Formula & Symmetry & Method & Result \\
\hline
cubic MgO4Y2 & Fd-3m & HSE06 & calculated minimum direct band gap 5.439 eV \\
tetragonal BaCoRhSb2 & I-4m2 & WC & average DOS within approximately ±0.2 eV of the Fermi level 0.638 states/eV per atom; spin polarisation of the electronic states near the Fermi level -1.18 %; largest atomic spin magnetic moment 1.231 μB \\
CaAu2Sn2 & I4/mmm & HISS & calculated electronic band gap 0.00 eV \\
tetragonal AsCu3Se4 & I-42m & PBEsol & atomic volume 21.0 Å^3/atom \\
Zn3CdS4 & P-43m & Stillinger-Weber (force field) & atomic volume 21.1 Å^3/atom \\
Ta2AgAl5 & P4/mmm & EAM (force field) & wavenumber of the lowest-lying optical phonon at the Brillouin zone centre (negative if imaginary) 60.86 cm-1 \\
cubic Ba2O6RhV & Fm-3m & LDA & Poisson's ratio (Voigt–Reuss–Hill average) 0.286; polycrystalline longitudinal elastic wave velocity v_l 6.805 km/s; shear sound speed (polycrystalline) 3.724 km/s; θ_D from the mean sound velocity 541.4 K \\
tetragonal Al2AuZr2 & P4/mbm & PET-OMat-S (machine-learned potential) & bulk modulus B 110 GPa \\